DFT results

triclinic C₁₆H₁₁N₃ in P-1, at 4 GPa by HSE06+D3 => longest H–neighbour distance in the first coordination sphere 1.082 Å, relative volume change -17.36 %
C20H17ClN2O4 in P1, at 8 GPa by HSE06+D3 => longest H–neighbour distance in the first coordination sphere 1.086 Å, relative volume change -22.82 %
orthorhombic C₂H₆Br₅SeTa in Cmc2₁, -0.8% biaxial strain in the (100) plane by r2SCAN+D3(BJ) => longest H–neighbour distance in the first coordination sphere 1.088 Å, perpendicular strain ε⊥ along the (100) normal 0.449 %
orthorhombic C₄H₆O₂ in Fdd2, at 8 GPa by HSE06+D3 => longest H–neighbour distance in the first coordination sphere 1.087 Å, relative volume change -22.63 %
monoclinic C₆H₂Cl₂O₄ in P2₁/c, at 1.5 GPa by r2SCAN+D3(BJ) => longest H–neighbour distance in the first coordination sphere 0.994 Å, relative volume change -7.206 %
triclinic C₁₀H₇N₃ in P-1, +1.2% biaxial strain in the (010) plane by r2SCAN+D3(BJ) => longest H–neighbour distance in the first coordination sphere 1.084 Å, perpendicular strain ε⊥ along the (010) normal -1.201 %
triclinic C₁₀H₄Cl₂N₂S in P-1, at 6 GPa by HSE06+D3 => longest H–neighbour distance in the first coordination sphere 1.080 Å, relative volume change -22.40 %
triclinic C₁₆H₂₀S₂ in P-1 by r2SCAN+D3(BJ) => longest H–neighbour distance in the first coordination sphere 1.093 Å
triclinic C₄H₂₀Cl₆Ir₂O₆ in P-1, -1.6% biaxial strain in the (001) plane by r2SCAN+D3(BJ) => longest H–neighbour distance in the first coordination sphere 1.089 Å, perpendicular strain ε⊥ along the (001) normal 1.629 %
triclinic C₂₈H₂₄N₂O₄S₄ in P-1, at 1 GPa by r2SCAN+D3(BJ) => longest H–neighbour distance in the first coordination sphere 1.095 Å, relative volume change -5.959 %
triclinic C₁₁H₂₀N₂O₃ in P1 by r2SCAN+D3(BJ) => longest H–neighbour distance in the first coordination sphere 1.095 Å
C13H12N2O2 in P-1 by rVV10 => longest H–neighbour distance in the first coordination sphere 1.100 Å
triclinic C₁₈H₁₂N₄ in P-1, +1.5% biaxial strain in the (001) plane by HSE06+D3 => longest H–neighbour distance in the first coordination sphere 1.094 Å
H2MnO2 in C2/m, -1% biaxial strain in the (001) plane by rev-vdW-DF2 => longest H–neighbour distance in the first coordination sphere 0.980 Å, perpendicular strain ε⊥ along the (001) normal 0.758 %
triclinic C₉H₅N in P-1, -0.75% biaxial strain in the (001) plane by r2SCAN+D3(BJ) => longest H–neighbour distance in the first coordination sphere 1.085 Å, perpendicular strain ε⊥ along the (001) normal 0.546 %
C26H34N4 in P-1, at 1 GPa by HSE06+D3 => longest H–neighbour distance in the first coordination sphere 1.104 Å, relative volume change -6.184 %
triclinic C₈H₆I₄ in P-1, at 1.5 GPa by r2SCAN+D3(BJ) => longest H–neighbour distance in the first coordination sphere 1.084 Å, relative volume change -9.520 %
triclinic C₄H₅N₃O₂ in P1, at 1.5 GPa by r2SCAN+D3(BJ) => longest H–neighbour distance in the first coordination sphere 1.087 Å, relative volume change -7.727 %
C4H5NO3 in P212121, at 1 GPa by HSE06+D3 => longest H–neighbour distance in the first coordination sphere 1.091 Å, relative volume change -6.314 %
triclinic C₄H₄Cl₂ in P-1, at 4.5 GPa by HSE06+D3 => longest H–neighbour distance in the first coordination sphere 1.081 Å, relative volume change -23.07 %
triclinic C₆H₈N₁₀O₁₀ in P-1, at 6 GPa by HSE06+D3 => longest H–neighbour distance in the first coordination sphere 1.026 Å, relative volume change -17.33 %
monoclinic C₂H₆Cd in P2₁/c, at 2 GPa by r2SCAN+D3(BJ) => longest H–neighbour distance in the first coordination sphere 1.091 Å, relative volume change -12.21 %
monoclinic C₂H₈IN in C2/m, at 4.5 GPa by r2SCAN+D3(BJ) => longest H–neighbour distance in the first coordination sphere 1.084 Å, relative volume change -20.00 %
triclinic C₄H₅N₃O₅ in P-1, at 3 GPa by r2SCAN+D3(BJ) => longest H–neighbour distance in the first coordination sphere 1.074 Å, relative volume change -11.27 %